Computed values

With GFN1-xTB (tight binding), we obtain for 21R-SiC a theoretical band gap of 2.18 eV. In experiments on it, the band gap is 2.86 eV (21R, 4.2 K, indirect, exciton gap (exciton binding energy not added)).